[ωB97M-V/SMD//B3LYP-D4] first transition state in the aqueous cleavage of the Ge-Ge bond of Ge(GeH3)(OH)2-GeH3 (a cluster model of germanium) by OH⁻, 4 further explicit waters, etchant at 1 mol/L, associative path; at this point: Ge-O forms and H transfer: WBI(Ge–Ge_leaving) = 0.94, central Ge atomic charge (IAO) = 0.92 e, net atomic charge of the leaving Ge from IAO population analysis = 0.26 e, Ge-O Wiberg bond order (forming bond) = 0.09